First-principles data

Q: What does PET-OMat-S (machine-learned potential) give for ZnCdHfGeO6 [R3] (+2.25% biaxial strain in the (0001) plane)?
A: The strain energy per atom is 12.32 meV/atom and the average in-plane normal stress (+ tensile, − compressive) is 7.503 GPa.